Calculated properties

Task: estimate the rVV10 result for SnTeS4 in C2/m.
Answer: softest optical mode frequency at q = 0 (negative if unstable) 47.07 cm⁻¹